Simulation summary

Calculations on Si: silicon with 1 C and 1 P added, and 3 Si removed, in charge state +1, structure b857c0 with r²SCAN yield an energy relative to the starting structure of -0.79 eV.